HSE12 gives RhPt2Ga2 (P-3m1) a density of states within about 0.2 eV of the Fermi level of 0.142 states/eV per atom.

r²SCAN gives a (110)-oriented surface of HfTiMnRh intermetallic (P4mm, no. 99) (10.9 Å film) (remark: doubtful) a density of states within about 0.2 eV of the Fermi level of 0.514 states/eV per atom, a spin polarisation near the Fermi level of -28.78 % and a largest spin moment on one atom of 3.566 μB.

GGA-PBEsol gives a (10-10)-oriented surface of TiPdIn intermetallic (P6_3/mmc, no. 194) (4.0 Å film) a density of states within about 0.2 eV of the Fermi level of 1.558 states/eV per atom.

GGA-PBEsol predicts that a (110)-oriented surface of TiTa2Ru4Al intermetallic (P4/mmm, no. 123) (8.7 Å film) has a density of states within about 0.2 eV of the Fermi level of 0.581 states/eV per atom.